Computed values

Pr-substituted polar orthorhombic ZrO2 with Pr on 6.25% of cation sites and 1.56% of the O sites vacant to compensate it, unstressed, disorder represented by a single Zr30Pr2O63 quasirandom cell; r²SCAN+rVV10; Q_Bader(Pr), mean 2.21 e; Q_Bader(Zr), mean 2.68 e; Q_Bader(O), mean -1.35 e